When cubic LuH₂ is calculated with r2SCAN+rVV10, from the optical spectrum, the intraband plasma energy ħω_p is 5.32 eV.
We ran r2SCAN, from the optical spectrum on IrI₄F₂ (space group I4/mmm) and found that its intraband plasma energy ħω_p is 3.89 eV.
When Zr₃Pt (space group Pm-3n) (wavelength: 633, thickness: 10) is calculated with r2SCAN, from the optical spectrum, the intraband plasma energy ħω_p is 4.09 eV.
We ran r2SCAN+rVV10, from the optical spectrum on TiTa3B4 (space group Pmm2) and found that its intraband plasma energy ħω_p is 4.12 eV.